Simulation summary

- V2Ru3Ge2 in R3m, (11-20) surface, 4.1 Å film: HISS (remark: doubtful: it includes the strain energy of another functional's geometry) surface energy γ 2.44 J/m2